Computed values

compound  system  theory  remark  energy released on binding a free Cl atom, with the Fermi level at the valence-band maximum of amorphous InGaZnO$_{4}$ [eV]  binding energy E$_{b}$ referenced to an isolated Cl atom, positive for a bound state, for the Fermi level at the middle of the amorphous InGaZnO$_{4}$ band gap [eV]  binding energy of Cl relative to a free Cl atom (positive if bound), Fermi level at the CBM of amorphous InGaZnO$_{4}$ [eV]
Cl-decorated O vacancy near the interface of amorphous SiO$_{2}$ on amorphous InGaZnO$_{4}$  distance from interface 1 into the amorphous InGaZnO$_{4}$: 3.3 Å  HSE06  one site in one model; includes a wider rearrangement of the stack; a lower structure may be missing; not checked against measurements  -0.65  0.67  1.98